{"formula": "Sn₄Pb₂S₃Se₃", "sg": "P3̄m1", "case": "(101̄0) face, 7.2 Å thick film", "xc": "PBEsol", "γ_surf [J m-2]": 0.37}
{"formula": "Al₂Co₃Mg", "sg": "P4/mmm", "xc": "HSE06", "remark": "doubtful: it includes the strain energy of another functional's geometry", "E_form [eV atom⁻¹]": -0.18}
{"formula": "Sn₄PdPtCa₂", "sg": "Amm2", "xc": "optB88-vdW", "electronic DOS in a window of about ±0.4 eV centered on the Fermi energy [states/eV per atom]": 0.355}
{"formula": "Al₂NiIr₂Ru₃", "sg": "P4/mmm", "case": "(110) face, 5.8 Å thick film", "xc": "PBEsol", "γ_surf [J m-2]": 2.87}
{"formula": "Zn₃Cu₃Au₂", "sg": "Pmmm", "case": "neutral interstitial C, pure-element reservoirs, 32-atom supercell", "xc": "r²SCAN+SOC", "remark": "doubtful: it includes the strain energy of another functional's geometry", "ΔEf [eV]": 2.70}
{"formula": "AlNi₂Pt₃", "sg": "Cmmm", "xc": "PBEsol", "atomic volume [A^3/atom]": 13.2}
{"formula": "NbTa₄C₄", "sg": "I4/m", "xc": "PET-OMat-S (machine-learned potential)", "E_form [eV atom⁻¹]": -0.67}
{"formula": "Hf4AlGe7", "sg": "C2", "case": "neutral Hf-on-Al antisite, 48-atom cell", "xc": "r²SCAN", "electronic DOS in a window of about ±0.4 eV centered on the Fermi energy [states/eV per atom]": 0.262}
{"formula": "Pd₄Y₃Mg", "sg": "P4/mmm", "case": "neutral interstitial B, calculated in a cell of 32 atoms", "xc": "HSE06", "electronic DOS in a window of about ±0.4 eV centered on the Fermi energy [states/eV per atom]": 0.409}
{"formula": "GaY₂Si₂", "sg": "Immm", "case": "(100) face, 4.0 Å thick film", "xc": "r²SCAN", "γ_surf [J m-2]": 1.25}
{"formula": "Cu₃Pd₂Ba", "sg": "P6/mmm", "case": "neutral Ba self-interstitial, calculated in a cell of 36 atoms", "xc": "PBEsol", "electronic DOS in a window of about ±0.4 eV centered on the Fermi energy [states/eV per atom]": 0.331}
{"formula": "AgCuO2", "sg": "P63/mmc", "case": "neutral H interstitial, 32-atom cell", "xc": "PBEsol", "electronic DOS in a window of about ±0.4 eV centered on the Fermi energy [states/eV per atom]": 0.558, "spin polarisation in the vicinity of the Fermi level [%]": 5.58, "total magnetic moment per cell [Bohr magnetons]": 9.948, "maximum site-projected spin moment [Bohr magnetons]": 0.719}
{"formula": "La5CuBi3", "sg": "P63/mcm", "case": "Ag substituting for Cu, 1 in 4", "xc": "HSE06", "electronic DOS in a window of about ±0.4 eV centered on the Fermi energy [states/eV per atom]": 0.829}
{"formula": "In₂Y₃La", "sg": "Pmc2₁", "case": "(110) face, 4.7 Å thick film", "xc": "PBEsol", "mean NN distance [Å]": 3.097, "vertical distance between the film's topmost and bottommost nuclei [Å]": 3.342, "smallest interatomic separation [Å]": 2.994}
{"formula": "Ga₃Co₄Ge", "sg": "R3", "case": "As at the Ge position, 1 of 4 replaced", "xc": "r²SCAN", "electronic DOS in a window of about ±0.4 eV centered on the Fermi energy [states/eV per atom]": 0.605, "spin polarisation in the vicinity of the Fermi level [%]": -51.81, "maximum site-projected spin moment [Bohr magnetons]": 1.006}
{"formula": "Ga₇AuLa₂", "sg": "P4̄m2", "xc": "r²SCAN+D4", "electronic DOS in a window of about ±0.4 eV centered on the Fermi energy [states/eV per atom]": 0.269}
{"formula": "Sc4Rh2Ga", "sg": "R-3m", "xc": "PBEsol", "electronic DOS in a window of about ±0.2 eV centered on the Fermi energy [states/eV per atom]": 0.604, "isotropic shear modulus μ (Hill approximation) [GPa]": 29.15, "isotropic Young's modulus in the Voigt–Reuss–Hill (VRH) scheme [GPa]": 80.13, "elastic stiffness constant C11 [GPa]": 140.1, "elastic stiffness constant C12 [GPa]": 103.9, "elastic stiffness constant C13 [GPa]": 81.28}
{"formula": "W₂Si", "sg": "I4/mcm", "case": "neutral Si vacancy, calculated in a cell of 24 atoms", "xc": "r²SCAN", "electronic DOS in a window of about ±0.4 eV centered on the Fermi energy [states/eV per atom]": 0.569}
{"formula": "HgSbAs", "sg": "P3m1", "case": "(112̄0) face, 9.9 Å thick film", "xc": "r²SCAN", "mean NN distance [Å]": 2.742, "vertical distance between the film's topmost and bottommost nuclei [Å]": 8.570, "smallest interatomic separation [Å]": 2.581}
{"formula": "AlFeMn₂", "sg": "P4mm", "case": "Cr at the Mn position (next to 4 Al and 8 Mn), 1 of 16 replaced", "xc": "PBEsol", "remark": "doubtful", "electronic DOS in a window of about ±0.4 eV centered on the Fermi energy [states/eV per atom]": 0.960, "spin polarisation in the vicinity of the Fermi level [%]": 1.80, "total magnetic moment per cell [Bohr magnetons]": 11.74, "maximum site-projected spin moment [Bohr magnetons]": 1.663}
{"formula": "calcium hydride fluoride", "sg": "F4̄3m", "xc": "SevenNet-l3i5 (machine-learned potential)", "atomic volume [A^3/atom]": 13.6}
{"formula": "Zn2In2S5", "sg": "R3m", "case": "Cd substituting for Zn (site 1 of 2), 1 in 8", "xc": "vdW-DF3-opt1", "calculated gap between the highest occupied and lowest unoccupied levels [eV]": 0.087}
{"formula": "AlPt₂Y", "sg": "R3̄m", "case": "(112̄0) face, 8.7 Å thick film", "xc": "PBEsol", "γ_surf [J m-2]": 1.60}
{"formula": "L12 TiPt3", "sg": "Pm-3m", "case": "Si substituting for Pt, 1 in 24", "xc": "HSE06", "ΔE_sub [eV]": 1.99}
{"formula": "Np₂Se₅", "sg": "P4₂/nmc", "case": "neutral Se vacancy (4-fold site), calculated in a cell of 28 atoms", "xc": "r²SCAN", "electronic DOS in a window of about ±0.4 eV centered on the Fermi energy [states/eV per atom]": 0.648, "spin polarisation in the vicinity of the Fermi level [%]": 80.28, "maximum site-projected spin moment [Bohr magnetons]": 3.667}
{"formula": "WTi₂ZrN₂", "sg": "Amm2", "case": "(010) face, 3.5 Å thick film", "xc": "PBEsol", "γ_surf [J m-2]": 2.39}
{"formula": "Pt4Si", "sg": "P4/nmm", "xc": "SevenNet-0 (machine-learned potential)", "atomic volume [A^3/atom]": 15.7}
{"formula": "InAuNi₂", "sg": "Fm3̄m", "xc": "v2-sregTM", "power reflection coefficient at 589 nm [%]": 46.70, "refractive index at 589 nm": 2.222, "Im(ñ) at 589 nm": 2.509, "refractive index at 193 nm": 1.354, "Im(ñ) at 193 nm": 2.030}
{"formula": "VB₂F₈", "sg": "C2/m", "xc": "LDA", "maximum site-projected spin moment [Bohr magnetons]": 2.677}
{"formula": "SnWS₃Se", "sg": "Pmm2", "case": "Ga at the Sn position (next to 6 S), doped with 12.5% gallium", "xc": "HSE06", "electronic DOS in a window of about ±0.4 eV centered on the Fermi energy [states/eV per atom]": 0.285}
{"formula": "Sn₂Rh₂Sr", "sg": "I4/mmm", "case": "(100) face, 8.8 Å thick film", "xc": "HSE06", "remark": "doubtful: it includes the strain energy of another functional's geometry", "γ_surf [J m-2]": 1.13}
{"formula": "strontium titanate", "sg": "P2₁/m", "case": "(010) face, 7.7 Å thick film", "xc": "PET-OMat-S (machine-learned potential)", "γ_surf [J m-2]": 0.69}